Calculated properties

MgHfN2 [I41/amd] was studied in DFT-HSE06, where its calculated energy gap equals 1.79 eV.
Within DFT-r2SCAN, PaZnGa [#194] (remark: the magnetic order is undecided) is found to have a maximum on-site magnetic moment of 0.63 μB, a spontaneous magnetization of 0.00 T, an absolute DOS spin polarization at E_F of 0.00 % and an E(lowest non-FM order) − E(FM) of -5 meV per magnetic atom.
The (105) surface of Sc3GeSe2 [Immm] was studied in DFT-r2SCAN, where its surface energy γ equals 0.74 J/m2.
Within DFT-HSE06, orthorhombic zinc silicon nitride is found to have an a-axis lattice thermal conductivity at 300 K (BTE, HSE06) of 50.81 W m⁻¹ K⁻¹, a κ_lat along the b axis at 300 K from the phonon Boltzmann equation in HSE06 of 55.36 W m⁻¹ K⁻¹, a component of the lattice thermal conductivity tensor along c at 300 K (DFT-HSE06, BTE) of 60.38 W m⁻¹ K⁻¹, a phonon mean free path at which the normalized cumulative κ_L reaches 0.5 (BTE with HSE06, T = 300 K) of 715.1 nm, a κ_L,avg (300 K, isotopically pure, BTE, HSE06) of 57.42 W m⁻¹ K⁻¹ and a four-phonon scattering rate normalized to the total rate for heat-carrying phonons at 300 K (BTE at the HSE06 level) of 3.3 %.
BaMg5As4 [#164] (temperature: 300, mass of: Ba, mass: 300.0) was studied in Boltzmann equation in r2SCAN+rVV10, with Ba's mass set to 300, where its average lattice thermal conductivity at 300 K (BTE, r2SCAN) with the atomic mass of one element changed equals 1.40 W m⁻¹ K⁻¹, its largest principal value of the r2SCAN BTE lattice thermal conductivity tensor at 300 K with the mass of one element artificially altered equals 1.63 W m⁻¹ K⁻¹, its smallest principal component of the lattice thermal conductivity tensor at 300 K from the Boltzmann transport equation with r²SCAN and a modified mass for one element equals 0.93 W m⁻¹ K⁻¹, its κ_L,max/κ_L,min at 300 K (r²SCAN, BTE, mass of one element modified) equals 1.75, its κ_lat (avg., isotopically pure, 300 K, r2SCAN-BTE, mass of one element modified) equals 1.42 W m⁻¹ K⁻¹ and its average phonon linewidth-to-frequency ratio at 300 K from the r2SCAN Boltzmann transport equation with the mass of one element modified equals 3.39 %.
Within DFT-r2SCAN, CdAlSbTe [#31] is found to have a theoretical density of 5.04 g/cm^3, a decomposition energy ΔE_d (compound minus competing phases) of 8 meV atom⁻¹ and a cohesive energy per atom of 2.78 eV/atom.
Within r2SCAN+U, O1-nickel(IV) oxide [#164] is found to have a shear modulus G of 43 GPa and a Young modulus of 106 GPa.
YCrO3 [Pnma] (temperature: 600) was studied in DFT-HSE06, where its four-phonon scattering rate normalized to the total rate for heat-carrying phonons at 600 K (BTE at the HSE06 level) equals 11.3 % and its phonon mean free path at which the normalized cumulative κ_L reaches 0.5 (BTE with HSE06, T = 600 K) equals 27.4 nm.
Within r2SCAN, with independent particles, Re2N [#194] (gap: HSE06, wavelength: 365, period: 100, width: 30, height: 220) is found to have a n (film, λ = 365 nm) of 3.91 and a film k at 365 nm of 2.45.
Within r2SCAN+rVV10, CaBiO3 [#14] is found to have a cell volume per atom of 14.2 Å^3/atom.
Within DFT-HSE06, Ca4ZrO6 [#167] is found to have a calculated smallest direct gap of 5.19 eV.
Within r2SCAN+rVV10, YSbSe3 [#11] (remark: without LO-TO splitting) is found to have a highest-frequency Γ mode without LO–TO splitting of 218 1/cm.
Mn6Sn2CN [#123] was studied in DFT-r2SCAN, where its magnetic moment per atom equals 0.00 μB per atom.
Experimentally, Cu2MnIn (Fm-3m) has a density of 8.24 g/cm³ (Heusler). full-Heusler Cu2MnIn was studied in DFT-r2SCAN, where its theoretical density equals 8.39 g/cm^3, its decomposition energy ΔE_d (compound minus competing phases) equals 25 meV atom⁻¹, its cohesive energy per atom equals 3.41 eV/atom and its DOS at E_F equals 0.34 per eV per atom.
Within r2SCANh, Na4Cu3FeO8 [#10] (remark: the magnetic order is undecided) is found to have a maximum on-site magnetic moment of 3.07 μB, a spontaneous magnetization of 0.00 T and an E(lowest non-FM order) − E(FM) of -1 meV per magnetic atom.
Within DFT-r2SCAN, the (112) face of Mn3Co4Al [#139] is found to have a work function of 4.12 eV.
Within DFT-r2SCAN, the (001) surface of Sr2Ca(BO3)2 [C2/m] is found to have a surface energy γ of 0.61 J/m2.
Within DFT-r2SCAN, ScRh2Sn2 [#59] is found to have a theoretical density of 8.48 g/cm^3, a decomposition energy ΔE_d (compound minus competing phases) of 25 meV atom⁻¹, a cohesive energy per atom of 5.06 eV/atom and a DOS at E_F of 0.31 per eV per atom.
LiLa(CN2)2 [P21/m] was studied in DFT-r2SCAN, where its incompressibility equals 82 GPa.
The (114) face of bismuth orthoarsenate [#88] was studied in r2SCAN+rVV10, where its surface energy γ equals 0.85 J/m2.
Within DFT-r2SCAN, the (131) face of FePd5 [#65] is found to have a work function of 4.97 eV.
HfVO4 [#12] (bands: r2scan, kelvin: 600) was studied in r2SCAN+DMFT on the frontier bands at 600 K, paramagnetic, where its E_g from paramagnetic frontier-band DMFT equals 1.6 eV and its persistent local magnetic moment along one axis in the paramagnetic state (frontier-band DMFT) equals 1 μB.
Mg3SeS2 [#9] was studied in DFT-HSE06, where its calculated energy gap equals 4.07 eV.
Within DFT-r2SCAN, the (130) surface of Cs2Au4Cd5 [Fmmm] is found to have a work function of 2.87 eV.